Computed values

[r2SCAN+rVV10] α-cristobalite SiO2(101) surface with 4.9 single silanol groups per nm², band of the bend of OH bonded to Si (mixed with the motion of the slab's own bonds; one mode per cell) at the reacting site after the step O-SiMe3* + SiH2Cl2 → O-SiH2Cl* + SiMe3Cl (earlier: SiMe3(NMe2) binds at O-H and loses NMe2 as HNMe2), cell covering 1.6 square nanometres (remark: such values missed their lab check in r2SCAN+rVV10; the product may have lower forms; less sure, as it couples to atoms that were held): band position (harmonic approximation) = 857 cm-1